Computed values

With r²SCAN, we obtain for cubic ScRuZn2 [Fm-3m] a D_calc of 7.61 g/cm³, an atomization energy per atom of 3.59 eV per atom and an electronic DOS g(EF) of 1.04 per eV per atom.